DFT results

| crystal | space group | functional | V/N [Å^3/atom] |
|---|---|---|---|
| Co8GeSi7 | R3 | PBEsol | 11 |